DFT results

At the DFT-r2SCAN level, GeGa2O4 [Ama2] (+2% biaxial strain in the (010) plane, other dimensions held) shows a mean distance to the nearest neighbour of 1.842 Å, a shortest distance from Ga to its first shell of neighbours of 1.780 Å and a longest distance from Ga to its first shell of neighbours of 1.910 Å.